Q: What does r2SCAN+rVV10 give for C$_{16}$H$_{4}$N$_{2}$S$_{2}$F$_{6}$ (space group P-1)?
A: The effective mass of electrons is 17.00 m₀.

Task: estimate the DFT (r2SCAN) result for LiGaH3 (space group P21/c).
Answer: effective mass of electrons 0.73 m₀

Q: What does DFT (r2SCAN) give for Cu$_{2}$MgO$_{4}$ (space group Pbcm)?
A: The effective mass of electrons is 1.00 m₀.

Q: What does r2SCAN+rVV10 give for BrLiO$_{2}$Te (space group P2$_{1}$/m)?
A: The effective mass of electrons is 1.10 m₀.

Q: What does r2SCAN+rVV10 give for Na$_{3}$SSe$_{3}$Ta (space group R3m)?
A: The effective mass of electrons is 2.70 m₀.

Q: What does DFT (r2SCAN) give for F$_{6}$HHgLi$_{2}$ (space group C2/m)?
A: The effective mass of electrons is 8.20 m₀.

Task: estimate the DFT (r2SCAN) result for CaMnOSe (space group Pca2$_{1}$).
Answer: effective mass of electrons 0.43 m₀

Q: What does r2SCAN+rVV10 give for FrMnCmSe3 (space group Cmcm)?
A: The effective mass of electrons is 3.70 m₀.

Task: estimate the DFT (r2SCAN) result for aluminum selenate (Al$_{2}$(SeO$_{4}$)$_{3}$) (space group R-3).
Answer: effective mass of electrons 0.63 m₀

Q: What does r2SCAN+rVV10 give for CsNaS$_{3}$Zr (space group Cmcm)?
A: The effective mass of electrons is 0.66 m₀.

Task: estimate the r2SCAN+rVV10 result for C10H18Cu3N4O16P4 (space group P-1).
Answer: effective mass of electrons 12.00 m₀

Task: estimate the r2SCAN+U result for CaGe$_{2}$NiO$_{6}$ (space group P2$_{1}$/c).
Answer: effective mass of electrons 0.40 m₀

Task: estimate the r2SCAN+rVV10 result for C20H18Cl4N8Pd2 (space group P-1).
Answer: effective mass of electrons 13.00 m₀

Task: estimate the DFT (r2SCAN) result for F$_{7}$SnY (space group P2$_{1}$).
Answer: effective mass of electrons 0.85 m₀

Task: estimate the r2SCAN+rVV10 result for FrCrTe2 (space group R3m).
Answer: effective mass of electrons 1.20 m₀

Task: estimate the DFT (r2SCAN) result for F$_{4}$KRh (space group C2/c).
Answer: effective mass of electrons 4.40 m₀

Task: estimate the r2SCAN+U+rVV10 result for AuBr$_{6}$MnTl$_{2}$ (space group P1).
Answer: effective mass of electrons 1.70 m₀

Task: estimate the DFT (r2SCAN) result for Ca$_{5}$Cu$_{6}$O$_{12}$ (space group P2/c).
Answer: effective mass of electrons 1.50 m₀

Task: estimate the DFT (r2SCAN) result for Cs$_{2}$CdCr$_{4}$O$_{14}$·2H$_{2}$O (space group P-1).
Answer: effective mass of electrons 29.00 m₀

Q: What does r2SCAN+rVV10 give for BrScSe (space group Pmmn)?
A: The effective mass of electrons is 1.40 m₀.

Task: estimate the DFT (r2SCAN) result for CaLa$_{2}$O$_{6}$Zr (space group R-3).
Answer: effective mass of electrons 8.40 m₀

Task: estimate the DFT (r2SCAN) result for La4MnOSe6 (space group P63mc).
Answer: effective mass of electrons 2.50 m₀

Q: What does r2SCAN+rVV10 give for HSrTe (space group R3m)?
A: The effective mass of electrons is 0.58 m₀.

Q: What does DFT (r2SCAN) give for CaO$_{7}$U$_{2}$ (space group R-3m)?
A: The effective mass of electrons is 4.00 m₀.